Simulation summary

α-Al₂O₃ (space group #167), point defect P_Al, C3-symmetric defect with net charge -2; HSE06 at r2SCAN's lattice; mean distance from P to 3 O neighbours (for the defect's P): 1.922 Å